The reaction N(g) → N(surface) on rearranged form of bare C54-TiSi2(001), after adsorbing 3.8 N per nm² (1.57 nm² cell) was studied in rev-vdW-DF2//r²SCAN+rVV10 (remark: not checked against measurements; a rebuilt layer, which a real surface needn't reach), where its mean reaction energy (from zero up to this coverage) equals -6.71 eV.

Within HSE06//r²SCAN+rVV10, the reaction HBr(g) → HBr(surface, split or whole) on fully dehydroxylated, siloxane-bridged α-quartz SiO2(0001) following uptake of 7.0 HBr/nm² on the clean surface (1.44 nm² slab cell) (remark: not checked against measurements; a rebuilt layer, which a real surface needn't reach) is found to have a mean reaction energy (from zero up to this coverage) of -0.33 eV and a mean reaction energy (from 4.9 per nm² up to this coverage) of -0.06 eV.

Within RPBE//r²SCAN+rVV10, the reaction HF(g) → F(surface) + 1/2 H2(g) on Ag(100) + 6.0 F/nm² (adsorbed on the bare surface) (1.33 nm² slab cell) (remark: r2SCAN+rVV10 missed its lab check) is found to have a mean reaction energy (from zero up to this coverage) of 0.42 eV.

Within rev-vdW-DF2//r²SCAN+rVV10, the reaction 1/2 Br2(g) → Br(surface) on initially bare Ru(10-10), after adsorbing 6.5 Br per nm² (0.92 nm² cell) (remark: r2SCAN+rVV10 missed its lab check; r2SCAN+rVV10's magnetism here may be an artefact) is found to have a mean reaction energy (from zero up to this coverage) of -2.32 eV and a mean reaction energy (from 4.4 per nm² up to this coverage) of -1.87 eV.

The reaction H(g) → H(surface) on H adsorbed on clean ZrN(100), coverage 9.5 nm⁻² (0.84 nm² slab cell) was studied in RPBE//r²SCAN+rVV10 (remark: not checked against measurements), where its mean reaction energy (from zero up to this coverage) equals -2.18 eV.

Within r²SCAN+rVV10, the reaction I(g) → I(surface) on I-covered Si(111) at 10.4 I atoms/nm², starting from the clean (2×2) reconstruction with adatoms and rest atoms (1.53 nm² slab cell) (remark: this method missed its lab check on metals; a rebuilt layer, which a real surface needn't reach) is found to have a mean reaction energy (from zero up to this coverage) of -2.33 eV.

The reaction HF(g) → F(surface) + 1/2 H2(g) on Au(111) + 3.4 F/nm² (adsorbed on the bare surface) (0.87 nm² slab cell) was studied in r²SCAN+rVV10 (remark: this method missed its lab check), where its mean reaction energy (from zero up to this coverage) equals 0.83 eV.

The reaction 1/2 H2(g) → H(surface) on initially bare 4H-SiC(11-20), after adsorbing 11.2 H per nm² (1.07 nm² cell) was studied in RPBE//r²SCAN+rVV10 (remark: r2SCAN+rVV10 missed its lab check on metals), where its mean reaction energy (from zero up to this coverage) equals -1.10 eV and its mean reaction energy (from 7.5 per nm² up to this coverage) equals -1.11 eV.

Within r²SCAN+rVV10, the reaction Cl(g) → Cl(surface) on initially bare Ir(100), after adsorbing 10.2 Cl per nm² (1.18 nm² cell) (remark: this method missed its lab check) is found to have a mean reaction energy (from zero up to this coverage) of -3.24 eV.

Within r²SCAN+rVV10, the reaction H(g) → H(surface) on H adsorbed on clean GaAs(110), coverage 13.3 nm⁻² (1.35 nm² slab cell) (remark: this method missed its lab check on metals; a rebuilt layer, which a real surface needn't reach) is found to have a mean reaction energy (from zero up to this coverage) of -2.33 eV.

Within RPBE//r²SCAN+rVV10, the reaction OH(surface) + 1/2 Br2(g) → Br(surface) + 1/2 O2(g) + 1/2 H2(g) on hydroxylated m-HfO2(001) (7.6 bridging OH nm⁻²) after exchange of 1.9 OH nm⁻² for Br (1.05 nm² slab cell) (remark: not checked against measurements) is found to have a mean reaction energy (from zero up to this coverage) of 1.70 eV.

Within r²SCAN+rVV10, the reaction H(surface) + 1/2 Br2(g) → Br(surface) + 1/2 H2(g) on Br-exchanged Ge(111):H (one H per top Ge atom) with 2.4 H per nm² converted to Br (1.25 nm² slab cell) (remark: this method missed its lab check on metals) is found to have a mean reaction energy (from zero up to this coverage) of -1.45 eV.

Within rev-vdW-DF2//r²SCAN+rVV10, the reaction N(surface) + 3/2 Br2(g) → 3 Br(surface) + 1/2 N2(g) on initially clean GaN(10-10) with 2.0 nm⁻² of N replaced, each by 3 Br (0.99 nm² slab cell) (remark: not checked against measurements) is found to have a mean reaction energy (from zero up to this coverage) of -4.60 eV.

Within rev-vdW-DF2//r²SCAN+rVV10, the reaction Cl(g) → Cl(surface) on Rh(100) + 0.9 Cl/nm² (adsorbed on the bare surface) (1.15 nm² slab cell) (remark: r2SCAN+rVV10 missed its lab check) is found to have a mean reaction energy (from zero up to this coverage) of -3.82 eV.

Within RPBE//r²SCAN+rVV10, the reaction HCl(g) → HCl(surface, split or whole) on hydroxylated bixbyite Y2O3(111), with 3.1 bridging OH per nm², after adsorbing 2.1 HCl per nm² (1.94 nm² cell) (remark: not checked against measurements; a rebuilt layer, which a real surface needn't reach) is found to have a mean reaction energy (from zero up to this coverage) of -1.68 eV and a mean reaction energy (from 1.0 per nm² up to this coverage) of -1.48 eV.

The reaction 1/2 H2(g) → H(surface) on rearranged form of bare β-Si3N4(0001), after adsorbing 2.7 H per nm² (1.50 nm² cell) was studied in RPBE//r²SCAN+rVV10 (remark: not checked against measurements; its edge-sharing tetrahedra may be unusually reactive), where its mean reaction energy (from zero up to this coverage) equals -1.23 eV.

The reaction NH3(g) → N(surface) + 3/2 H2(g) on initially bare Si-Co-Si-trilayer-terminated CoSi2(111) after adsorption of 8.2 N per nm² (1.10 nm² slab cell) was studied in RPBE//r²SCAN+rVV10 (remark: not checked against measurements; a rebuilt layer, which a real surface needn't reach), where its mean reaction energy (from zero up to this coverage) equals 0.31 eV.

The reaction NH2(surface) + HBr(g) → Br(surface) + NH3(g) on AlN(10-10), with one NH2 on each top Al and one H on each top N, after replacing 4.3 NH2 per nm² by Br (0.93 nm² cell) was studied in HSE06//r²SCAN+rVV10 (remark: not checked against measurements), where its mean reaction energy (from zero up to this coverage) equals -0.85 eV and its mean reaction energy (from 2.2 per nm² up to this coverage) equals -0.77 eV.

Within HSE06//r²SCAN+rVV10, the reaction OH(surface) + HBr(g) → Br(surface) + H2O(g) on hydroxylated, reconstructed SrO-terminated (001) surface of tetragonal SrTiO3, with OH bridging two Sr and lattice OH, after replacing 1.7 OH per nm² by Br (1.21 nm² slab cell) (remark: not checked against measurements) is found to have a mean reaction energy (from zero up to this coverage) of -1.22 eV and a mean reaction energy (from 0.8 per nm² up to this coverage) of -1.16 eV.

Within RPBE//r²SCAN+rVV10, the reaction HBr(g) → HBr(surface, split or whole) on initially bare α-MoO3(010), after adsorbing 5.4 HBr per nm² (1.29 nm² cell) (remark: not checked against measurements; a rebuilt layer, which a real surface needn't reach; the slab may be too thin) is found to have a mean reaction energy (from zero up to this coverage) of -0.16 eV and a mean reaction energy (from 3.1 per nm² up to this coverage) of -0.29 eV.

The reaction 1/2 S2(g) → S(surface) on initially bare W(110), after adsorbing 3.5 S per nm² (0.85 nm² cell) was studied in rev-vdW-DF2//r²SCAN+rVV10 (remark: r2SCAN+rVV10 missed its lab check), where its mean reaction energy (from zero up to this coverage) equals -3.93 eV and its mean reaction energy (from 1.2 per nm² up to this coverage) equals -4.00 eV.

Within HSE06//r²SCAN+rVV10, the reaction O(surface) + 2 HBr(g) → 2 Br(surface) + H2O(g) on initially bare rutile SnO2(110), after replacing 2.3 O per nm² by 2 Br each (1.29 nm² cell) (remark: not checked against measurements; sensitive to the slab's thickness) is found to have a mean reaction energy (from zero up to this coverage) of -2.11 eV and a mean reaction energy (from 1.6 per nm² up to this coverage) of -1.92 eV.

The reaction 1/2 I2(g) → I(surface) on I adsorbed on clean InP(110), coverage 10.9 nm⁻² (1.47 nm² slab cell) was studied in rev-vdW-DF2//r²SCAN+rVV10 (remark: r2SCAN+rVV10 missed its lab check on metals; a rebuilt layer, which a real surface needn't reach), where its mean reaction energy (from zero up to this coverage) equals -0.96 eV and its mean reaction energy (from 8.2 per nm² up to this coverage) equals -0.52 eV.

Within RPBE//r²SCAN+rVV10, the reaction N(g) → N(surface) on Mo(211) + 4.1 N/nm² (adsorbed on the bare surface) (0.97 nm² slab cell) (remark: r2SCAN+rVV10 missed its lab check; a rebuilt layer, which a real surface needn't reach; r2SCAN+rVV10's magnetism here may be an artefact) is found to have a mean reaction energy (from zero up to this coverage) of -6.24 eV.